Simulation summary

## Sr2FeCuO4 in C2/m, no. 12, under an applied pressure of 4.5 GPa
r2SCAN results
theoretical band gap: 0.81 eV